Calculated properties

1. tetragonal Ca2HfS4 [No. 139]: GGA-PBEsol heat of formation -1.71 eV atom⁻¹
2. rhombohedral NaLi2Sb [No. 160]: RPA@r2SCAN (remark: doubtful: it includes the strain energy of another functional's geometry) heat of formation -0.64 eV atom⁻¹
3. rhombohedral ordered Ga0.25Al0.75P0.75As0.25 [No. 160]: GGA-PBEsol heat of formation -0.49 eV atom⁻¹
4. orthorhombic ordered RbAuSe1.5S0.5 [No. 38]: GGA-PBEsol heat of formation -0.58 eV atom⁻¹
5. rhombohedral MnGaF6 [No. 148]: SCAN+rVV10 (remark: doubtful: it includes the strain energy of another functional's geometry) heat of formation -2.82 eV atom⁻¹
6. Rh2CuAl5 [Pm]: MACE-MPA-0 (machine-learned potential) heat of formation -0.56 eV atom⁻¹
7. orthorhombic SrMg5Pd2 [No. 71]: HSE heat of formation -0.49 eV atom⁻¹
8. tetragonal SrAu2As2 [No. 139]: OFR2 heat of formation -0.48 eV atom⁻¹
9. trigonal ordered TaW0.5Mo0.5P2 [No. 156]: GGA-PBEsol heat of formation -0.78 eV atom⁻¹
10. Pb3S2I2 [C2/m]: SCAN+rVV10 heat of formation -0.72 eV atom⁻¹
11. orthorhombic SrPbHf2O6 [No. 44]: HSE heat of formation -3.01 eV atom⁻¹
12. tetragonal Co8Sn [No. 139]: AM05 (remark: doubtful: it includes the strain energy of another functional's geometry) heat of formation 0.04 eV atom⁻¹
13. Hf3S3SeTe2 [P31m]: rev-vdW-DF2 heat of formation -1.42 eV atom⁻¹
14. triclinic ordered CuIn0.5Al0.5S0.5Se1.5 [No. 1]: MACE-MPA-0+D3(BJ) (machine-learned potential) heat of formation -0.55 eV atom⁻¹
15. SnGe2O6 [Ima2]: HSE heat of formation -1.53 eV atom⁻¹
16. cubic Hf6AuSn [No. 200]: PET-OMat-S (machine-learned potential) heat of formation -0.27 eV atom⁻¹